DD-PBE0 on HSE06 geometries run on wurtzite AlN in P63mc, Hf on Al's site next to Mg on Al's site, charge -1, spin 1/2, about Cs symmetry, nucleus: N with 4 Al at 1.87 to 1.90 Å, 3.55 Å from the atom with the most spin finished: ¹⁴N Fermi contact hyperfine constant = 25.7 MHz, ¹⁴N dipolar HFCC A_dip (A∥ = A_iso + 2A_dip) = 1.55 MHz, atomic spin population (Voronoi partitioning) = 0.047 electrons